{"compound": "ordered Hf₀.₅Zr₀.₅O₂", "space_group": "Pc", "system": "N at an interstitial site, polar orthorhombic phase, Hf and Zr in alternate (001) planes, charge -2, spin 1/2, about C1 symmetry, nucleus: Zr with 7 O at 2.08 to 2.49 Å and 1 N at 2.27 Å, 2.27 Å from the atom with the most spin", "method": "DD-PBE0 on HSE06 geometries", "remark": "this charge is never the stable one", "quadrupole coupling eQVzz/h of ⁹¹Zr [MHz]": -30.8, "net spin on the atom (in its Voronoi cell) [electrons]": 0.002}
{"compound": "monoclinic zirconium dioxide", "space_group": "P2₁/c", "system": "La on the Zr site, charge +2, spin 3/2, about C1 symmetry, nucleus: Zr with 7 O at 2.03 to 2.33 Å, 5.72 Å from the atom with the most spin", "method": "HSE06 hybrid DFT", "remark": "a lower, rearranged state exists", "quadrupole coupling eQVzz/h of ⁹¹Zr [MHz]": 25.8, "field-gradient asymmetry η": 0.85, "net spin on the atom (in its Voronoi cell) [electrons]": 0.005, "net s spin on the atom (in its PAW sphere) [electrons]": 0.001, "net p spin on the atom (in its PAW sphere) [electrons]": 0.002, "net d spin on the atom (in its PAW sphere) [electrons]": 0.001}